Calculated properties

formula, symmetry, system, theory, vacuum work function [eV]
hexagonal GaMgNd, P-62m, "(10-10) facet, Mg-terminated, with GaMgNd beneath", DFT-r2SCAN, 3.4